With GGA-PBEsol, we obtain for hexagonal CN2Nb2V (P-6m2, no. 187) (on the lattice of TaNb2CN2) an average nearest-neighbor distance of 2.200 Å and an average nearest-neighbor distance at the 6-coordinate V site of 2.150 Å.
With GGA-PBEsol, we obtain for γ′-Co3Ta (+2% uniaxial strain along [001], other dimensions held) a ρab (phonon-limited, 300 K) of 12.99 micro-ohm cm, a phonon-induced electrical resistivity in the c direction at 300 K of 12.60 micro-ohm cm, a total EPC strength λ of 0.189 and a mean free path of electrons at 300 K of 8.740 nm.